{"compound": "PtNiSi2", "space_group": "Pmn21", "system": "(010) surface, 10.8 Å film", "method": "GGA-PBE", "N(E) within ~0.2 eV of E_F [states/eV per atom]": 0.337}
{"compound": "Si3Ge", "space_group": "Cc, no. 9", "system": "(0 1 0) facet, hydrogen-terminated film, 13.4 Å thick", "method": "GGA-PBEsol", "remark": "doubtful", "N(E) within ~0.2 eV of E_F [states/eV per atom]": 0.043}